Calculated properties

We ran DFT-PBEsol on MnFePt (P3m1) (constrained to the MnFeNi lattice) and found that its mean distance to the nearest neighbour is 2.306 Å and its mean distance from the Pt site to its 12 nearest neighbours is 2.482 Å.
We ran PBE+D3(BJ) on Hf2TiSnS8 (Cm) (+3% biaxial strain in the (100) plane, other dimensions held) and found that its mean distance to the nearest neighbour is 2.512 Å, its shortest distance from Ti to its first shell of neighbours is 2.395 Å and its longest distance from Ti to its first shell of neighbours is 2.572 Å.
We ran DFT-r2SCAN on CuNi3Zn4 (I4/mmm) (+1.6% biaxial strain in the (001) plane, other dimensions held) and found that its mean distance to the nearest neighbour is 2.540 Å, its shortest distance from Cu to its first shell of neighbours is 2.540 Å and its longest distance from Cu to its first shell of neighbours is 2.697 Å.
When Au₂Pd₂SnSb (Pmm2) (constrained to the Au₂In₂SnSb lattice) is calculated with DFT-PBEsol, the mean distance to the nearest neighbour is 2.753 Å and the mean distance from the Pd site to its 4 nearest neighbours is 2.779 Å.
When HfGeSi₂O₈ (Imm2) ((001) biaxial strain, ε_∥ = +2%, ε_⊥ = 0) is calculated with DFT-PBEsol, the mean distance to the nearest neighbour is 1.826 Å, the shortest distance from Si to its first shell of neighbours is 1.763 Å and the longest distance from Si to its first shell of neighbours is 2.061 Å.
We ran DFT-PBEsol on CoZnTe₂ (P3̄m1) (under uniaxial strain of +1.5% in the [112̄0] direction, other dimensions fixed) and found that its mean distance to the nearest neighbour is 2.616 Å, its shortest distance from Te to its first shell of neighbours is 2.666 Å and its longest distance from Te to its first shell of neighbours is 2.858 Å.
We ran DFT-PBE on C (Fd-3m) (-3% uniaxial strain along [001], other dimensions held) and found that its mean distance to the nearest neighbour is 1.531 Å, its shortest distance from C to its first shell of neighbours is 1.531 Å and its longest distance from C to its first shell of neighbours is 1.531 Å.
We ran DFT-PBEsol on nickel(II) niobate (P1̄) (constrained to the NiV₂O₆ lattice) and found that its mean distance to the nearest neighbour is 1.827 Å and its mean distance from the Nb site to its first shell of neighbours is 1.857 Å.
We ran DFT-PBEsol on Na₂H₂OTe (Pm) (under uniaxial strain of -3% in the [010] direction, other dimensions fixed) and found that its mean distance to the nearest neighbour is 1.655 Å, its shortest distance from Na to its first shell of neighbours is 2.294 Å and its longest distance from Na to its first shell of neighbours is 2.637 Å.
We ran DFT-PBE on CoNiGe₂ (Pmm2) (constrained to the CoNiSn₂ lattice) and found that its mean distance to the nearest neighbour is 2.592 Å and its mean distance from the Ge site to its 6 nearest neighbours is 2.642 Å.
When B2 caesium bromide (constrained to the CsCl lattice) is calculated with DFT-PBE, the mean distance to the nearest neighbour is 3.641 Å and the mean distance from the Br site to its 8 nearest neighbours is 3.641 Å.
We ran DFT-PBEsol on InBSb₂ (P4̄m2) ((100) biaxial strain, ε_∥ = +3%, ε_⊥ = 0) and found that its mean distance to the nearest neighbour is 2.509 Å, its shortest distance from In to its first shell of neighbours is 2.815 Å and its longest distance from In to its first shell of neighbours is 2.818 Å.
When ZrSnSe₄ (C2/m) (under uniaxial strain of +2% in the [001] direction, other dimensions fixed) is calculated with r2SCAN+D3(BJ), the mean distance to the nearest neighbour is 2.693 Å, the shortest distance from Se to its first shell of neighbours is 2.687 Å and the longest distance from Se to its first shell of neighbours is 2.787 Å.
We ran DFT-PBEsol on a 2D form of InSb₃Te₆ and found that its mean distance to the nearest neighbour is 2.972 Å, its height between the outermost atoms is 7.296 Å, its lattice constant a is 4.242 Å, its lattice constant b is 7.291 Å and its mean distance from the In site to its 6 nearest neighbours is 3.003 Å.
When PbCd5S2Se4 (Cm) (+1.5% uniaxial strain along [010], other dimensions held) is calculated with DFT-r2SCAN, the mean distance to the nearest neighbour is 2.632 Å, the shortest distance from Cd to its first shell of neighbours is 2.536 Å and the longest distance from Cd to its first shell of neighbours is 2.721 Å.
We ran DFT-r2SCAN on TiRu (Pm-3m) (on the lattice of ZrRu) and found that its mean distance to the nearest neighbour is 2.824 Å and its mean distance from the Ti site to its 8 nearest neighbours is 2.824 Å.
When alpha-arsenic(II) sulfide ([010], [001] shear strain component = +1.8%) is calculated with r2SCAN+D3(BJ), the mean distance to the nearest neighbour is 2.239 Å, the shortest distance from S to its first shell of neighbours is 2.237 Å and the longest distance from S to its first shell of neighbours is 2.254 Å.
We ran DFT-PBEsol on a sheet of ZrTiSe4 (+0.5% biaxial strain in its plane) and found that its mean distance to the nearest neighbour is 2.578 Å, its height between the outermost atoms is 3.165 Å, its shortest distance from Ti to its first shell of neighbours is 2.562 Å and its longest distance from Ti to its first shell of neighbours is 2.564 Å.
When Ti₂N₂O (Cmc2₁) (constrained to the Ge₂N₂O lattice) is calculated with DFT-PBEsol, the mean distance to the nearest neighbour is 1.831 Å and the mean distance from the Ti site to its 4 nearest neighbours is 1.864 Å.
When ordered PtGe₀.₅Si₀.₅ (P2₁/m) (constrained to the Ni₂GeSi lattice) is calculated with DFT-PBEsol, the mean distance to the nearest neighbour is 2.339 Å and the mean distance from the Pt site to its 10 nearest neighbours is 2.512 Å.
We ran DFT-PBEsol on β′-TaRu ((110) biaxial strain, ε_∥ = +2%, ε_⊥ = 0) and found that its mean distance to the nearest neighbour is 2.748 Å, its shortest distance from Ru to its first shell of neighbours is 2.748 Å and its longest distance from Ru to its first shell of neighbours is 3.458 Å.
We ran DFT-PBEsol on CoAg₂Cu (Ama2) (under uniaxial strain of +2% in the [010] direction, other dimensions fixed) and found that its mean distance to the nearest neighbour is 2.564 Å, its shortest distance from Cu to its first shell of neighbours is 2.498 Å and its longest distance from Cu to its first shell of neighbours is 3.072 Å.
We ran DFT-PBE on a sheet of WReS4 and found that its mean distance to the nearest neighbour is 2.400 Å, its height between the outermost atoms is 3.272 Å, its lattice constant a is 3.154 Å, its lattice constant b is 5.545 Å and its mean distance from the W site to its 6 nearest neighbours is 2.428 Å.
When ordered MoS₀.₅Se₁.₅ (P3̄m1) ((0001) biaxial strain, ε_∥ = +1.5%, ε_⊥ = 0) is calculated with r2SCAN+D3(BJ), the mean distance to the nearest neighbour is 2.497 Å, the shortest distance from Mo to its first shell of neighbours is 2.429 Å and the longest distance from Mo to its first shell of neighbours is 2.537 Å.
We ran DFT-PBE on TiN (P63/mmc) (on the lattice of HfN) and found that its mean distance to the nearest neighbour is 2.278 Å and its mean distance from the Ti site to its 6 nearest neighbours is 2.278 Å.
We ran DFT-PBE on LaYAl₂O₆ (P4/mmm) ([110], [001] shear strain component = +2.25%) and found that its mean distance to the nearest neighbour is 2.033 Å.
When PbSi3C2Ge2 (P3m1) (on the lattice of HfSi3C2Ge2) is calculated with DFT-PBEsol, the mean distance to the nearest neighbour is 2.093 Å and the mean distance from the Pb site to its 10 nearest neighbours is 3.055 Å.
When a 2D form of BaSn₃O₄ is calculated with DFT-PBEsol, the mean distance to the nearest neighbour is 2.186 Å, the height between the outermost atoms is 2.488 Å, the lattice constant a is 4.248 Å, the lattice constant b is 7.173 Å and the mean distance from the Ba site to its 4 nearest neighbours is 2.496 Å.
We ran DFT-r2SCAN on In2O3 (P-3m1) (on the lattice of Y2O3) and found that its mean distance to the nearest neighbour is 2.260 Å and its mean distance from the In site to its 7 nearest neighbours is 2.375 Å.
When ordered TiGe₀.₂₅Si₁.₇₅ (C2) (under uniaxial strain of -3.6% in the [010] direction, other dimensions fixed) is calculated with DFT-PBEsol, the mean distance to the nearest neighbour is 2.518 Å, the shortest distance from Si to its first shell of neighbours is 2.488 Å and the longest distance from Si to its first shell of neighbours is 3.172 Å.
We ran DFT-PBEsol on Ge₂BiSbTe₅ (Cm) ((001) biaxial strain, ε_∥ = +1.6%, ε_⊥ = 0) and found that its mean distance to the nearest neighbour is 2.849 Å, its shortest distance from Te to its first shell of neighbours is 2.727 Å and its longest distance from Te to its first shell of neighbours is 3.273 Å.
We ran PBE+D3(BJ) on HgZnSbI (P3m1) (constrained to the HgZnAsI lattice) and found that its mean distance to the nearest neighbour is 2.598 Å and its mean distance from the Sb site to its 4 nearest neighbours is 2.512 Å.